formula	space group	case	theory	remark	result
ordered In₀.₅Ga₀.₅Se₀.₇₅Te₀.₂₅	P3m1, trigonal	V_Se⁰ defect (site 2 of 3), under -3% of biaxial strain in the (0001) plane (on the ordered crystal's own axes), 32-atom cell	PBE+D3(BJ)	-	mean outward shift of the defect site's first shell of neighbours -0.305 Å; largest shift of a host atom 0.314 Å
ordered Ge₀.₅Sn₀.₂₅Si₀.₂₅O₂	Immm, orthorhombic	-	MS2	-	electron effective mass 0.25 electron masses
ordered GaSe₀.₈₇₅S₀.₁₂₅	P1, triclinic	V_Ga⁰ defect (site 1 of 8), 32-atom cell	MS2	doubtful: the moment doesn't fit the electron count, so bands are partly filled on this k-mesh	net spin moment of the cell 0.771 μB; largest spin moment on one atom 0.122 μB
Cs2LiCl3	Cmcm	(110) surface, 12.6 Å film	PBE	-	electron affinity 1.2 eV
(100) Zr₂N surface	P4₂/mnm, tetragonal	8.1 Å film	PBEsol	-	density of states within about 0.2 eV of the Fermi level 1.045 states/eV per atom
Cu₂Cd₃Sn₃O₈	C2, monoclinic	-	PBEsol	-	computed widest gap near the Fermi level 0.390 eV; computed gap between filled and empty levels 0.390 eV
GeSc₂Se₂S₂	Imm2, orthorhombic	-	PBE	-	density 4.053 g/cm³; mean distance to the nearest neighbour 2.576 Å; lattice constant a 5.386 Å; lattice constant b 5.409 Å; lattice constant c 10.82 Å; mean distance from Se to its 4 nearest neighbours 2.742 Å
(100) RuPt surface	Pmn2₁, orthorhombic	8.2 Å film	optB88-vdW	-	work function 5.2 eV